Calculated properties

We ran r2SCAN on Ca3Ge9B36C (R3m) and found that its net spin moment is 0.00 μ_B/atom.
We ran r²SCAN+rVV10 on SmAsTe (#62) (remark: 4f moments left out) and found that its net spin moment is 0.00 μ_B/atom.